DFT results

orthorhombic PbZrO3, point defect Bi_{Pb}, at the 4h position with 8 O nearest neighbours, average bond length 2.73 Å by HSE (remark: this charge state isn't settled) => dNN(Bi–O) at q = +3 2.21 Å, Bi dopant offset from the lattice site at q = +3 0.65 Å, dNN(Bi–O) at q = +1 2.18 Å, Bi dopant offset from the lattice site at q = +1 0.22 Å, dNN(Bi–O) at q = -5 3.04 Å, Bi dopant offset from the lattice site at q = -5 1.06 Å
Pb2ZrTiO6 (space group R3m, no. 160), point defect Bi_{Zr} by r²SCAN (remark: this charge state isn't settled) => dNN(Bi–O) at q = +1 2.05 Å, Bi dopant offset from the lattice site at q = +1 0.09 Å, dNN(Bi–O) at q = -1 2.23 Å, Bi dopant offset from the lattice site at q = -1 0.04 Å